DFT results

optB88-vdW gives Cu3Au-type TiPt$_3$ a density of states N(E) averaged over approximately E$_F$ ± 0.2 eV of 0.439 states/eV per atom and a Fermi-surface average of v$_F$ of 2.545 10⁵ m/s.
GGA-PBE gives a (110)-oriented surface of beryllium iron cobalt silicide (BeFeCoSi) in No. 216 (film thickness 5.6 Å) (remark: doubtful) a density of states N(E) averaged over approximately E$_F$ ± 0.2 eV of 0.954 states/eV per atom.
r²SCAN predicts that a (010)-oriented surface of NbW$_3$ intermetallic in No. 65 (film thickness 4.5 Å) has a density of states N(E) averaged over approximately E$_F$ ± 0.2 eV of 0.879 states/eV per atom.
r²SCAN gives a (10$\bar{1}$0)-oriented surface of PtSeTe in No. 164 (film thickness 13.6 Å) a density of states N(E) averaged over approximately E$_F$ ± 0.2 eV of 0.322 states/eV per atom.
GGA-PBEsol predicts that the (001) surface of lautite (CuAsS) in Pnma (8.0 Å film) has a density of states N(E) averaged over approximately E$_F$ ± 0.2 eV of 0.525 states/eV per atom.
PBEsol+SOC predicts that platinum germanide (PtGe$_2$) in No. 58 has a density of states N(E) averaged over approximately E$_F$ ± 0.2 eV of 0.346 states/eV per atom.
GGA-PBE gives a thin film exposing the (10$\bar{1}$0) face of LiAg intermetallic (ca. 8 Å thick, outermost lithium exchanged for cadmium) a density of states N(E) averaged over approximately E$_F$ ± 0.2 eV of 0.363 states/eV per atom.
WC gives a (0001)-oriented surface of dhcp Co in No. 194 (film thickness 4.0 Å) a density of states N(E) averaged over approximately E$_F$ ± 0.2 eV of 0.770 states/eV per atom, a spin polarisation near the Fermi level of -56.86 % and a largest on-site spin moment of 1.727 Bohr magnetons.
GGA-PBE gives the (100) surface of WMoSi4 in C2/m (3.9 Å film) a density of states N(E) averaged over approximately E$_F$ ± 0.2 eV of 1.145 states/eV per atom.
BLYP predicts that a (11$\bar{2}$0)-oriented surface of hafnium molybdenum nitride (HfMoN$_2$) in No. 187 (film thickness 7.4 Å) has a density of states N(E) averaged over approximately E$_F$ ± 0.2 eV of 0.696 states/eV per atom.
GGA-PBE predicts that the (101) surface of AgO in P42/mmc (5.6 Å film) has a density of states N(E) averaged over approximately E$_F$ ± 0.2 eV of 0.468 states/eV per atom.
r²SCAN predicts that a (100)-oriented surface of manganese gallium germanide (MnGaGe) in No. 129 (film thickness 5.9 Å) has a density of states N(E) averaged over approximately E$_F$ ± 0.2 eV of 0.421 states/eV per atom, a spin polarisation near the Fermi level of -8.86 % and a largest on-site spin moment of 3.499 Bohr magnetons.
WC gives rock-salt NbC in No. 225 a density of states N(E) averaged over approximately E$_F$ ± 0.2 eV of 0.361 states/eV per atom and a Fermi-surface average of v$_F$ of 8.168 10⁵ m/s.
PW91 predicts that a (100) film of Pd2Ni3 (about 7 Å thick ({211} on the underlying cubic axes)) has a density of states N(E) averaged over approximately E$_F$ ± 0.2 eV of 1.672 states/eV per atom, a spin polarisation near the Fermi level of -78.47 % and a largest on-site spin moment of 0.813 Bohr magnetons.
GGA-PBE predicts that PdNiGe2 in Pmn21 has a density of states N(E) averaged over approximately E$_F$ ± 0.2 eV of 0.306 states/eV per atom.
GGA-PBEsol predicts that AuCoAs2 in P-3m1 has a density of states N(E) averaged over approximately E$_F$ ± 0.2 eV of 0.727 states/eV per atom and a Fermi-surface average of v$_F$ of 3.961 10⁵ m/s.
PBE+D3(BJ) gives a 2D sheet of niobium molybdenum sulfide (NbMoS$_4$) in No. 12 (2 ML) a density of states N(E) averaged over approximately E$_F$ ± 0.2 eV of 0.515 states/eV per atom.
GGA-PBEsol predicts that rock-salt ZrN in Fm-3m has a density of states N(E) averaged over approximately E$_F$ ± 0.2 eV of 0.332 states/eV per atom and a Fermi-surface average of v$_F$ of 10.24 10⁵ m/s.
GGA-PBE gives tungsten molybdenum nitride (WMo$_3$N$_2$) in No. 44 a density of states N(E) averaged over approximately E$_F$ ± 0.2 eV of 0.555 states/eV per atom.
GGA-PBE gives the (111) surface of L12 MnNi3 in Pm-3m (4.1 Å film) a density of states N(E) averaged over approximately E$_F$ ± 0.2 eV of 1.117 states/eV per atom, a spin polarisation near the Fermi level of -57.17 % and a largest on-site spin moment of 3.674 Bohr magnetons.
GGA-PBEsol predicts that a (110)-oriented surface of MoGeSi in No. 107 (film thickness 6.9 Å) has a density of states N(E) averaged over approximately E$_F$ ± 0.2 eV of 0.708 states/eV per atom.
GGA-PBEsol predicts that a (001)-oriented surface of NbW$_2$ intermetallic in No. 139 (film thickness 9.7 Å) has a density of states N(E) averaged over approximately E$_F$ ± 0.2 eV of 1.607 states/eV per atom.
GGA-PBEsol predicts that the (010) surface of NbWO4 in Cmmm (7.0 Å film) has a density of states N(E) averaged over approximately E$_F$ ± 0.2 eV of 0.477 states/eV per atom.
PW91 gives a (110)-oriented surface of cubic ZrC (film thickness 11.6 Å) a density of states N(E) averaged over approximately E$_F$ ± 0.2 eV of 0.353 states/eV per atom.
GGA-PBE predicts that a (100)-oriented surface of D022 VAl$_3$ (film thickness 5.7 Å) has a density of states N(E) averaged over approximately E$_F$ ± 0.2 eV of 0.750 states/eV per atom.
LDA predicts that ZrTiSi2 in P21/m has a density of states N(E) averaged over approximately E$_F$ ± 0.2 eV of 0.297 states/eV per atom.
GGA-PBEsol gives a thin film exposing the (110) face of HfZrZn intermetallic (ca. 9 Å thick, outermost zinc exchanged for magnesium) a density of states N(E) averaged over approximately E$_F$ ± 0.2 eV of 1.045 states/eV per atom.
GGA-PBEsol predicts that a (100)-oriented surface of titanium niobium phosphide (TiNbP$_2$) in No. 44 (film thickness 5.0 Å) has a density of states N(E) averaged over approximately E$_F$ ± 0.2 eV of 0.830 states/eV per atom.
WC predicts that a (010)-oriented surface of TaWMo intermetallic in No. 38 (film thickness 4.5 Å) (remark: doubtful) has a density of states N(E) averaged over approximately E$_F$ ± 0.2 eV of 1.226 states/eV per atom.
r²SCAN gives the (110) surface of VTaC2 in P4/mmm (8.7 Å film) a density of states N(E) averaged over approximately E$_F$ ± 0.2 eV of 0.530 states/eV per atom.
LDA predicts that a (100)-oriented surface of FeB-type HfSi in No. 62 (film thickness 6.8 Å) (remark: doubtful: the k-mesh, or the interpolation on it, may be too coarse) has a density of states N(E) averaged over approximately E$_F$ ± 0.2 eV of 0.452 states/eV per atom.
GGA-PBEsol gives the (11-20) surface of TaGe2Sb in R3m (5.5 Å film) a density of states N(E) averaged over approximately E$_F$ ± 0.2 eV of 0.573 states/eV per atom.